compound	symmetry	method	result
DyBi₂O₄Cl	P4/mmm, #123	r2SCAN	distance to the next valence band 0.61 eV
ZrTaNb₄	C2/m, #12	r2SCAN	elastic constant (C44) 15.5 GPa; elastic constant (C55) 28.4 GPa; elastic constant (C66) 14.2 GPa; elastic constant (C15) 15.3 GPa; elastic constant (C25) 7.4 GPa; elastic constant (C35) -15.1 GPa
Hg₂CdO₂(SO₄)	P1̄, #2	r2SCAN	electron density of states mass 0.51 m_e; effective density of conduction states at 300 K 9e+18 per cm³; distance to the next conduction band 1.83 eV; hole mass 2.1 m_e; hole density of states mass 2.2 m_e; effective density of valence states at 300 K 8.3e+19 per cm³
TiTaMn₄	F4̄3m, #216	r2SCAN	volume 13.6 Å³/atom
YZr₁₁	P6/mmm, #191	r2SCAN	electrons per atom (filled shells, Y 4d) 2.1; band centre from the Fermi level (filled shells, Y 4d) -1.17 eV; electrons per atom (filled shells, Zr 4d) 3.1; band centre from the Fermi level (filled shells, Zr 4d) -1.41 eV
C10H8FNO4	P-1	r2SCAN + SOC	valence spin splitting 0.00 meV; valence spin splitting coefficient α 0.00 eV Å; conduction spin splitting 0.00 meV; conduction spin splitting coefficient α 0.00 eV Å
AuHfN	I4/mmm	r2SCAN	interband ε2 (3 eV) 9.9; interband ε2 (5 eV) 6.0
ZnGa₃As₄	I4̄2m, #121	r2SCAN	shear modulus 29.6 GPa; Young's modulus 77.8 GPa; Poisson ratio 0.31; density 5.28 g/cm³; hydrostatic bulk modulus 69.6 GPa; universal anisotropy index 0.64
C14 MgZn₂	-	r2SCAN	reflectance (450 nm) 80 %; reflectance (550 nm) 78 %; reflectance (633 nm) 78 %; reflectance (650 nm) 78 %
La5HgTe4	I4/m	r2SCAN+rVV10	states at Fermi level with spin-orbit coupling 0.48 per eV per atom
YMg₂Ga	P4/mmm, #123	r2SCAN	interband ε2 (0.5 eV) 51; interband ε2 (0.75 eV) 36; interband ε2 (1 eV) 23; interband ε2 (1.25 eV) 18; interband ε2 (1.5 eV) 16; interband ε2 (2 eV) 21
Rb₂CdSbH	P2₁/m, #11	r2SCAN+rVV10 shifted to the HSE06 gap	calculated onset above band gap 0.12 eV; onset of direct absorption at 10 per μm 2.33 eV; direct absorption at 589 nm 0.00 per μm; efficiency of an ideal solar cell 0.5 μm thick by direct absorption 17.3 %
La2RuSn4	Amm2	r2SCAN	colour CIELAB (L*) 76; colour CIELAB (a*) 0.00; colour CIELAB (b*) 2; colour CIELAB (C*) 2
RbYGeSe₃	P2₁/m, #11	r2SCAN+rVV10	field gradient Vzz (Rb) -3.22 ×10²¹ V/m²; field gradient's asymmetry (Rb) 0.35; quadrupole coupling size (Rb) 10.4 MHz; highest NQR line (Rb) 5.30 MHz; field gradient Vzz (Y) 0.69 ×10²¹ V/m²; field gradient's asymmetry (Y) 0.84
Pt₂MnGa	I4/mmm, #139	r2SCAN	states at the Fermi level 0.28 per eV per atom
Hg₃SnTe₂F₆	C2/m, #12	r2SCAN+rVV10	electron mass (along b) 0.30 m_e; electron mass (at 4° from a) 0.59 m_e; electron mass (at 4° from the normal to the ab plane) 0.93 m_e